r2SCAN with HSE06 band edges run on luzonite Ga3AlAs4, substitutional phosphorus on the arsenic site, an ordered alloy, in the growth that favours it most, with chemical potentials relative to the elements of -0.24 eV for P and 0 eV for As (remark: not checked against measurements) finished: E_form at the VBM (q = 0) = 0.12 eV, formation energy with the Fermi level at midgap = 0.12 eV
r2SCAN+rVV10 with HSE06 band edges run on monoclinic As2Se3 in C2/m, interstitial palladium, in the growth that favours it most, with chemical potentials relative to the elements of -0.9 eV for Pd (remark: a lower state may be missing; the defect may not keep this charge in a larger cell; not checked against measurements) finished: E_form at the VBM (q = +3) = 0.79 eV
r2SCAN with HSE06 band edges + a polaron self-interaction correction run on orthorhombic MgZnO2 in Pmc21, substitutional lithium on the zinc site, an ordered alloy, in the growth that favours it most, with chemical potentials relative to the elements of -2.48 eV for Li and -2.18 eV for Zn (remark: the host itself is unstable; the chemical potentials are unsure; not checked against measurements) finished: E_form at the VBM (q = 0) = 1.71 eV
r2SCAN+rVV10 with HSE06 band edges run on tetragonal MgZnSe2 in P-4m2, substitutional scandium on the magnesium site, an ordered alloy, in the growth that favours it most, with chemical potentials relative to the elements of -2.46 eV for Sc and -1.29 eV for Mg (remark: not checked against measurements) finished: E_form at the VBM (q = +1) = -1.03 eV, E_form at the VBM (q = -1) = 4.89 eV, formation energy with the Fermi level at midgap = 0.44 eV
r2SCAN with HSE06 band edges run on cubic GaAl3P4 in P-43m, substitutional arsenic on the aluminum site, an ordered alloy, in the growth that favours it most, with chemical potentials relative to the elements of 0 eV for As and -1.49 eV for Al (remark: not checked against measurements) finished: E_form at the VBM (q = +2) = -0.55 eV, E_form at the VBM (q = +1) = 0.35 eV, E_form at the VBM (q = 0) = 1.77 eV, E_form at the VBM (q = -1) = 4.25 eV, E_form at the VBM (q = -2) = 6.74 eV, formation energy with the Fermi level at midgap = 1.51 eV
r2SCAN+rVV10 with HSE06 band edges run on cubic Al4Sb3As in P-43m, substitutional palladium on the aluminum site, an ordered alloy, in the growth that favours it most, with chemical potentials relative to the elements of -1.36 eV for Pd and -0.48 eV for Al (remark: not checked against measurements) finished: E_form at the VBM (q = +1) = 2.28 eV, E_form at the VBM (q = 0) = 2.62 eV, E_form at the VBM (q = -1) = 3.35 eV, E_form at the VBM (q = -2) = 4.75 eV, formation energy with the Fermi level at midgap = 2.62 eV
r2SCAN with HSE06 band edges run on InAl3P4 in P-43m, interstitial Pt, an ordered alloy, in the growth that favours it most, with chemical potentials relative to the elements of -1.34 eV for Pt (remark: a lower state may be missing; the defect may not keep this charge in a larger cell; an unsure finite-size correction; not checked against measurements) finished: E_form at the VBM (q = +3) = 2.64 eV
r2SCAN+rVV10 with HSE06 band edges run on monoclinic BiSbTe3 in P2/m, substitutional vanadium on the antimony site, an ordered alloy, in the growth that favours it most, with chemical potentials relative to the elements of -1.22 eV for V and 0 eV for Sb (remark: an unsure finite-size correction; not checked against measurements) finished: E_form at the VBM (q = +2) = 1.32 eV, E_form at the VBM (q = 0) = 0.68 eV, E_form at the VBM (q = -1) = 0.77 eV, formation energy with the Fermi level at midgap = 0.46 eV